[GGA-PBEsol] polar orthorhombic ZrO2 (space group 29) with a cation-site Ti fraction of 6.25%, epitaxially strained to the (111) plane of the polar phase at -3% biaxial strain, in its own lowest-energy orientation, single Zr30Ti2O64 SQS (remark: not checked against measurements): shortest pseudocubic lattice parameter = 4.986 Å, middle pseudocubic lattice parameter = 4.999 Å, longest cell edge in the pseudocubic setting = 5.177 Å
[GGA-PBEsol] P42/nmc tetragonal ZrO2, Yb on 18.8% of cation sites, compensating O vacancies on 4.69% of O sites, fully relaxed, single Zr26Yb6O61 SQS (remark: not checked against measurements; nearer to cubic than to tetragonal): shortest pseudocubic lattice parameter = 5.115 Å, middle pseudocubic lattice parameter = 5.115 Å, longest cell edge in the pseudocubic setting = 5.120 Å
[r2SCAN+rVV10] P42/nmc HfO2 containing 12.5 cation% V and compensating cation vacancies on 3.12% of the cation sites, fully relaxed, single Hf27V4O64 SQS (remark: not checked against measurements; the tetragonal cell is distorted, and is tetragonal only on average): shortest pseudocubic lattice parameter = 5.028 Å, middle pseudocubic lattice parameter = 5.036 Å, longest cell edge in the pseudocubic setting = 5.228 Å
[r2SCAN+rVV10] P42/nmc tetragonal ZrO2, Y on 6.25% of cation sites, compensating O vacancies on 1.56% of O sites, epitaxially strained to the (111) plane of the polar phase at +1% biaxial strain, in its own lowest-energy orientation, single Zr30Y2O63 SQS (remark: not checked against measurements): shortest pseudocubic lattice parameter = 5.111 Å, middle pseudocubic lattice parameter = 5.121 Å, longest cell edge in the pseudocubic setting = 5.221 Å
[r²SCAN] tetragonal P42/nmc Hf0.5Zr0.5O2 with Te substituting 6.25% of the cations, fully relaxed, single Hf15Zr15Te2O64 SQS (remark: not checked against measurements): shortest pseudocubic lattice parameter = 5.104 Å, middle pseudocubic lattice parameter = 5.109 Å, longest cell edge in the pseudocubic setting = 5.253 Å
[GGA-PBEsol] non-polar orthorhombic (Pbcn) HfO2 with Ti on 6.25% of the cation sites, clamped to the polar phase's (001) plane at -3% biaxial strain, in its own lowest orientation, one quasi-random Hf30Ti2O64 cell (remark: not checked against measurements): shortest pseudocubic lattice parameter = 4.849 Å, middle pseudocubic lattice parameter = 5.062 Å, longest cell edge in the pseudocubic setting = 5.777 Å
[GGA-PBEsol] HfO2 + 6.25 at.% Yb (cation basis), orthorhombic Pbca, antipolar, with 1.56% of O sites empty to balance the dopant charge, fully relaxed, single Hf30Yb2O63 SQS (remark: not checked against measurements): shortest pseudocubic lattice parameter = 5.004 Å, middle pseudocubic lattice parameter = 5.071 Å, longest cell edge in the pseudocubic setting = 5.228 Å
[r2SCAN+rVV10] P42/nmc tetragonal HfO2, Ba on 3.12% of cation sites, compensating O vacancies on 1.56% of O sites, epitaxially strained to the (111) plane of the polar phase at +3% biaxial strain, in its own lowest-energy orientation, single Hf31BaO63 SQS (remark: not checked against measurements; the tetragonal cell is distorted, and is tetragonal only on average): shortest pseudocubic lattice parameter = 5.123 Å, middle pseudocubic lattice parameter = 5.142 Å, longest cell edge in the pseudocubic setting = 5.232 Å